{"compound": "Ti2Pt3Cu3", "space_group": "R32, no. 155", "method": "r2SCAN+SOC", "density of states within about 0.4 eV of the Fermi level [states/eV per atom]": 0.387}
{"compound": "BaGaP2O8", "space_group": "P-3, no. 147", "system": "Sb on the P site, substituted fraction x = 1/6", "method": "r2SCAN+SOC", "density of states within about 0.4 eV of the Fermi level [states/eV per atom]": 0.681}
{"compound": "Zr3InN2", "space_group": "P63/mmc", "system": "neutral Zr vacancy (3-fold site), 36-atom cell", "method": "DFT-r2SCAN", "density of states within about 0.4 eV of the Fermi level [states/eV per atom]": 0.394}
{"compound": "hexagonal Ti5Si3", "method": "DFT-PBEsol", "density of states within about 0.4 eV of the Fermi level [states/eV per atom]": 0.700}
{"compound": "Pt2B", "space_group": "P6_3/mmc, no. 194", "system": "Se on the B site, substituted fraction x = 1/8", "method": "DFT-r2SCAN", "density of states within about 0.4 eV of the Fermi level [states/eV per atom]": 0.422}
{"compound": "Ag7AuAl6", "space_group": "Amm2, no. 38", "method": "DFT-r2SCAN", "density of states within about 0.4 eV of the Fermi level [states/eV per atom]": 0.236}
{"compound": "Sc3VRu4", "space_group": "P4/mmm, no. 123", "method": "optB88-vdW", "density of states within about 0.4 eV of the Fermi level [states/eV per atom]": 0.608}
{"compound": "AlB2-type ScZn2", "system": "neutral antisite Zn on the Sc sublattice, 36-atom supercell", "method": "DFT-HSE06", "density of states within about 0.4 eV of the Fermi level [states/eV per atom]": 0.439}